First-principles data

Formula; Symmetry; Case; Method; Remark; Result
elemental silicon; -; Pd-H pair (Pd_Si–H_i), μ_tot(q = 0) = 1 μB, μ_tot(q = -1) = 0 μB; DD-r²SCAN; "the spin is unsure; such values missed their lab check"; "vertical transition energy for radiative electron capture, initial charge state 0 0.17 eV; vertical defect-to-conduction-band transition energy, initial charge -1 0.51 eV; vertical PL energy, valence band hole captured by the defect at q = -1 0.64 eV; vertical optical ionization energy, hole to the valence band, initial charge state 0 0.98 eV"
InGaZnO4 in the amorphous state; -; "Zn atom (bonded to 5 O; to 4 O without the defect; 2.41 Å from the defect) at interstitial H (charge -1; as a hydroxyl; nearest metals Zn at 2.2 Å, Zn at 2.4 Å, In at 2.8 Å, Ga at 2.9 Å and Zn at 3.1 Å)"; LAK on r²SCAN geometries; "such values missed their lab check; a learned potential made the glass; metals trap two of the electrons, and in HSE06 such forms are almost never as stable as charge +1; includes a lasting rearrangement of the glass"; zinc-67 quadrupolar coupling C_Q 44.0 MHz
4H-carborundum; -; Be-for-C substitution, C_k site, net magnetic moment 3 μB when the charge is +1 and 2 μB when it is 0; DFT (r2SCAN); "one charge is never the lowest (negative U); the same atoms are lower as another defect; the spin is unsure; from an extrapolated curve; such barriers missed their lab check, and real ones can be far lower"; Eb,n (classical, CC diagram, q = +1 before capture) 1.27 eV
Ru substituted for Al at the (211) twin boundary of θ-phase CuAl2; -; substitutional at an Al site 0.6 Å from the GB plane, one solute per 0.74 nm²; DFT (r2SCAN); not checked against measurements; solute segregation energy, referenced to a substitutional site in bulk CuAl2 (negative values favour segregation) -1.12 eV
the gas-phase reaction HfF(OMe)3 → Hf(OMe)3 + F; -; -; a collision-limit estimate on PBE0-D3(BJ); not checked against measurements; "log₁₀ of the upper-bound high-pressure-limit rate coefficient in s⁻¹ at 200 °C -52.2; log₁₀ of the upper-bound high-pressure-limit rate coefficient in s⁻¹ at 300 °C -39.7; log₁₀ of the upper-bound high-pressure-limit rate coefficient in s⁻¹ at 400 °C -31.0"
freestanding Hf0.5Zr0.5O2 membrane with (101) faces and 8 cation layers, derived from the polar oIII polymorph (Pca2_1); -; polar direction c, Hf/Zr/Hf/Zr plane sequence, each surface loses 3 O and gains as many NH per 37 Å² cell; LDA on r²SCAN+rVV10 geometries; "not checked against measurements; it may have no barrier to the lower form; sensitive to the arrangement of H; only metastable"; vacuum level on the side the polarization points toward minus that on the opposite side -1.62 eV
single Au atom on suspended 1H-MoS2 monolayer with three S-column vacancies surrounding a single ring; -; -; RPBE on r²SCAN+rVV10 geometries; the same calculation in r2SCAN+rVV10 missed its lab check; "depth of the deepest binding site below the free-atom energy (positive if bound) 3.06 eV; energy at the penetration transition state, referenced to the free atom -1.12 eV; ΔE_min (ref. adatom on pristine sheet) -2.73 eV; energy at the through-sheet saddle point with respect to an adatom on the defect-free sheet -0.79 eV"
dissociation of adsorbed NH3 into adsorbed NH2 and H on Ru(0001) at an EtCp precoverage of 1.3 nm⁻²; -; simulation cell of 1.59 nm² in the surface plane; harmonic transition-state theory on RPBE//rev-vdW-DF2; -; "base-10 logarithm of the forward reaction rate constant in s⁻¹ at 200 °C -0.3; base-10 logarithm of the forward reaction rate constant in s⁻¹ at 300 °C 2.0; base-10 logarithm of the forward reaction rate constant in s⁻¹ at 400 °C 3.7; log10 of the reverse rate coefficient in s⁻¹ per surface site at 300 °C, for unit coverages of the reacting species 1.1"
aqueous cleavage of the Si-Si bond of SiH(OH)-SiH2 in the ring SiH(OH)(SiH2)4 (a cluster model of amorphous silicon) by HF; -; 3 additional explicit water molecules, 1 M etchant, associative mechanism; ωB97M-V/SMD//B3LYP-D4; "this method missed its lab check; the change with temperature is unreliable"; "Gibbs free energy barrier at 80 °C (largest rise from the reactants or any preceding minimum) 75.9 kJ/mol; per-bond log10 TST rate (rate in s⁻¹) for 1 M etchant at T = 80 °C 1.6"
gas-phase reaction Hf(CH3)2Cp2 + HOSiH2OSiH2OH → Hf(OSiH2OSiH2OH)(CH3)2Cp + CpH; -; "second reactant: a molecular model of a pair of neighbouring silanols; surface modeled: silica"; ωB97X-D3(BJ); -; "first reactant's reacting Hf–C bond length 2.50 Å; MBO of the reacting Hf–C bond in reactant 1 1.67; Hirshfeld stockholder charge of the first reactant's hafnium atom 0.53 e; reacting H-O bond distance in reactant 2 0.97 Å; Mayer's bond order for the reacting hydrogen-oxygen bond in the second-listed reactant 0.93"
orthorhombic Hf0.5Zr0.5O2(100)/amorphous SiO2 stack; -; "O atom (bonded to 2 Zr at 2.01 to 2.20 Å and 1 Hf at 2.11 Å; 3.0 Å from the defect's centre; 1.8 Å into the orthorhombic Hf0.5Zr0.5O2 from the interface) at an O vacancy (charge -1; spin moment 1 μB; 0.3 Å into the orthorhombic Hf0.5Zr0.5O2 from the interface) in a stack"; r²SCAN ΔSCF on HSE06 geometries; "atoms' shifts narrowly missed their lab check; one small model of the interface; the alloy is an ordered stand-in; the mean of any spin-split line"; core-level O 1s binding-energy shift (relative to the mean line inside the orthorhombic Hf0.5Zr0.5O2 without the defect) -0.30 eV
an O vacancy near the interface of monoclinic HfO2(001) on amorphous SiO2; -; 1.5 Å into the monoclinic HfO2 from interface 1, total charge 0, reaction: the O vacancy + H2 → 2 H on its cations; DFT (r2SCAN); "one path at one site in one model; the H2 is bound to the site; a doubtful saddle; no saddle lies above both ends; not checked against measurements"; reverse reaction barrier 1.38 eV
Q³ α-cristobalite SiO2(101) surface (4.9 SiOH nm⁻²); -; band of the antisymmetric deformation of CH3 bonded to O (2 modes per cell) at the reacting site after the step O-H* + Si(nPr)(OMe)3 → O-Si(nPr)(OMe)2* + MeOH, lateral cell size 1.6 nm²; r²SCAN+rVV10; "not checked against measurements; the product may have lower forms"; infrared intensity per cell for polarization perpendicular to the surface 2.3 km/mol
acid hydrolysis of the Si–N bond in the silicon nitride cluster model Si(NH2)3-N(SiH3)2 by H3O⁺ in aqueous solution; -; 3 additional explicit water molecules, 1 M etchant, associative mechanism; ωB97M-V/C-PCM//B3LYP-D4; "this method missed its lab check; in ωB97M-V/SMD it lies below a neighboring minimum, so is no barrier from that side"; G_rel of the 4th TS (H transfer, 25 °C, zero at separated reactants) -20.7 kJ/mol
amorphous In-Ga-Zn oxide (In:Ga:Zn = 1:3:2); -; "In atom (neighbours O at 2.09, 2.10, 2.22, 2.42 and 2.47 Å; nearest metal Zn at 3.14 Å; 2.26 Å from the defect) with the most spin in its sphere at an O vacancy (charge +1; the missing O was bonded to 1 In, 1 Ga and 1 Zn; nearest metals In at 2.3 Å, Zn at 2.3 Å, Ga at 2.6 Å, Zn at 3.2 Å and Ga at 3.6 Å)"; DFT (r2SCAN); "not checked against measurements; a learned potential made the glass; it may ionize in a larger cell; this method's Ga and In couplings were 30 to 70% too small in two measured radicals; the isotropic part lacks core polarization; this form is never the stable one in HSE06"; "¹¹⁵In Fermi contact hyperfine coupling 2252 MHz; ¹¹⁵In HFCC (smallest-magnitude principal component) 2195 MHz; principal value of A(¹¹⁵In) with the second-largest magnitude 2202 MHz; ¹¹⁵In hyperfine coupling tensor principal component (largest in magnitude) 2359 MHz"
interstitial H in amorphous In-Ga-Zn oxide (In:Ga:Zn = 1:3:6); -; charge +1, as a hydroxyl whose O is bonded to Ga at 1.93 Å, Zn at 2.09 Å, with the next O 2.6 Å from H; DFT (r2SCAN); "a learned potential made the glass; this method's wavenumbers just missed their lab check"; "ν_O-H (harmonic) 3678 cm-1; O–H bond distance 0.971 Å; Bader net charge on hydrogen 0.59 e"
O-site F in amorphous In-Zn mixed oxide ([In]:[Zn] = 5:1); -; oxygen position formerly bound to four indium atoms at 2.08, 2.17, 2.28 and 2.29 Å, Fermi level at the bottom of the conduction band, relative to half a molecule each of F2 and O2; hybrid DFT (HSE06); "a learned potential made the glass; not checked against measurements; one site in one model"; defect formation energy, q = +1 -1.52 eV
β-trisilicon tetranitride; P6_3/m; Fe-for-Si substitution, q = -1, S = 5/2, n_def = 1×10²⁰ cm⁻³, without phonon–carrier scattering, orientational average; r²SCAN + T-matrix and Boltzmann transport; "this method missed its lab check on dopants that give free carriers; the defect's scattering is probably a little low; leaves out scattering by the defect's spin or reorientation; this method makes the pure crystal's conductivity far too high"; "lattice thermal conductivity κL at 300 K for a boundary mean free path of 20 nm 17.5 W/mK; lattice thermal conductivity κL at 300 K for a boundary mean free path of 100 nm 33.1 W/mK; lattice thermal conductivity κL at 300 K for a boundary mean free path of 1000 nm 58.7 W/mK"
amorphous 1:2:1 indium-gallium-zinc oxide; -; "Zn atom (bonded to 4 O; 3.72 Å from the defect) at interstitial H (charge +1; as a hydroxyl; nearest metals In at 2.5 Å, Ga at 2.5 Å, In at 2.6 Å, Ga at 3.0 Å and Ga at 3.0 Å)"; DFT (r2SCAN); "such values missed their lab check; a learned potential made the glass; includes a lasting rearrangement of the glass"; "zinc-67 quadrupolar coupling C_Q 11.8 MHz; EFG asymmetry parameter η 0.49"
polar orthorhombic (Pca21) ZrO2 with Y on 6.25% of the cation sites, Ce on 3.12% of the cation sites and compensating vacancies on 1.56% of the O sites; -; stress-free, one quasi-random Zr29Y2CeO63 cell, single domain, axis 1 the long one and 3 along the polarization as counted from fluorite; r²SCAN+rVV10; not checked against measurements; "stiffness tensor element c44 79 GPa; stiffness tensor element c55 76 GPa; stiffness tensor element c66 106 GPa"
nickel monoaluminide; Pm-3m; freestanding (110) thin film (t = 3.04 nm), 15 atomic planes, ordered array of 8.6 N adatoms per nm² on the upper surface, at 300 K, current flow in the [001] direction; PBEsol on rescaled r²SCAN geometries; not checked against measurements; "ballistic electrical conductance per unit width with a rigid -0.2 eV shift of the Fermi level 33.0 G₀/nm; ballistic electrical conductance per unit width with a rigid -0.1 eV shift of the Fermi level 33.4 G₀/nm; ballistic electrical conductance per unit width with a rigid +0.1 eV shift of the Fermi level 30.4 G₀/nm; ballistic electrical conductance per unit width with a rigid +0.2 eV shift of the Fermi level 28.8 G₀/nm"
Ga in place of one Ir atom 3.5 Å below the Si-terminated IrSi(011) surface; -; axes b < a < c; r²SCAN+rVV10 on rescaled rev-vdW-DF2 geometries; "the same calculation in rev-vdW-DF2 missed its lab check on pure metals; a whole plane shifted sideways, so it may depend on the slab's size"; E_form(Ga_Ir) with respect to GaH3(g) − 3/2 H2(g) and solid Ir -0.49 eV
CrB-type nickel monoboride; -; -; optB88-vdW//rev-vdW-DF2; not checked against measurements; "ΔGf(200 °C), harmonic approximation -0.211 eV atom⁻¹; ΔGf(300 °C), harmonic approximation -0.213 eV atom⁻¹; ΔGf(400 °C), harmonic approximation -0.215 eV atom⁻¹"
single Sb atom on freestanding 1T-HfS2 monolayer with two S vacancies at nearest sites on opposite faces; -; where the atom settles on the sheet; r²SCAN+rVV10; -; "Bader partial charge of antimony -1.04 e; shortest Sb-Hf distance 2.81 Å"
interstitial Mo in amorphous Ta2O5; -; EF = E_CBM − Eg/2; r²SCAN+rVV10 on r²SCAN geometries; "not checked against measurements; a learned potential made the glass"; most stable charge state 5 e
reaction 2 CoCp2(g) + 9 AlH3(N(CH3)3)(g) → Co2Al9(s) + 9 N(CH3)3(g) + 10 C2H4(g) + 7/2 H2(g); -; -; r²SCAN+rVV10//rev-vdW-DF2; this method missed its lab check, putting depositions too far uphill; "ΔEel for the reaction -4.30 eV; reaction free energy at 200 °C with each gas at 1 bar -11.05 eV; reaction free energy at 300 °C with each gas at 1 bar -12.64 eV; reaction free energy at 400 °C with each gas at 1 bar -14.20 eV"
amorphous indium-gallium oxide (2:1 In:Ga); -; "In atom (bonded to 6 O; 3.73 Å from the defect) at interstitial H (charge -1; as a hydroxyl; nearest metals In at 2.4 Å, In at 2.6 Å, In at 2.7 Å, In at 2.8 Å and Ga at 3.1 Å)"; HSE06 on r²SCAN geometries; "such values missed their lab check, which had only other elements; a learned potential made the glass; metals trap two of the electrons, and in HSE06 such forms are almost never as stable as charge +1"; quadrupole coupling constant C_Q of ¹¹⁵In -110 MHz
germanium; -; substitutional Re impurity; DFT (r2SCAN); -; Bader charge of the Re atom in charge state -1 -0.08 e
CCHC(C)O on the (321) surface of molybdenum; -; -; RPBE//rev-vdW-DF2; the same calculation in rev-vdW-DF2 missed its lab check; formation energy taking CH4(g), H2O(g) and H2(g) as reference states 4.62 eV
gas-phase ion-pair formation e⁻ + MgCl(OMe) → MgCl⁻ + OCH3⁺ (rearranged) + e⁻; -; -; B2GP-PLYP-D3(BJ)//ωB97X-D3(BJ); not checked against measurements; minimum energy thermochemically required for the reaction at 0 K 9.72 eV
gas-phase reaction RhCl3 + CH3OH → Rh(CH3O)Cl2 + HCl; -; -; collision-limit rate theory on ωB97M-V//ωB97X-D3(BJ); "this method missed its lab check on rates; no saddle was found, and the real rate may be far lower; a ground state's spin is unsure"; "log10 of an upper limit on the rate constant (cm³ molecule⁻¹ s⁻¹) at 100 °C in the high-pressure limit -12.6; log10 of an upper limit on the rate constant (cm³ molecule⁻¹ s⁻¹) at 200 °C in the high-pressure limit -12.0; log10 of an upper limit on the rate constant (cm³ molecule⁻¹ s⁻¹) at 300 °C in the high-pressure limit -11.6; log10 of an upper limit on the rate constant (cm³ molecule⁻¹ s⁻¹) at 400 °C in the high-pressure limit -11.4"
polar orthorhombic HfO2 (space group 29) with a cation-site Ce fraction of 6.25%; -; (001) film, equibiaxial strain +1%, one SQS realization, cell contents Hf30Ce2O64; r²SCAN+rVV10; not checked against measurements; "mean strain-clamped static permittivity, electronic plus ionic 23.2; static dielectric constant normal to the film at fixed strain 23.6; average high-frequency dielectric constant ε∞ 4.88; static dielectric tensor component ε11 at fixed strain, with 1 along the long axis a 20.4; εb at fixed strain (static) 25.5; εcc(0) at fixed strain, c being the polar axis 23.6"